Computed values

formula; space group; functional; energy of mixing ΔE_mix (reference states: Be2Cd2STe3 and Be2Zn2STe3, both in space group Pmm2) [meV atom⁻¹]
Be4Zn3CdS2Te6; Fmm2, orthorhombic; HSE06; 5.346